Q: What does DFT-r2SCAN give for Yb5Pt2 (C2/c)?
A: The bulk modulus B is 50 GPa.

Task: estimate the DFT-HSE06 result for hungchaoite (MgB4O5(OH)4·7H2O).
Answer: computed smallest direct gap 7.15 eV and computed band gap with SOC 7.15 eV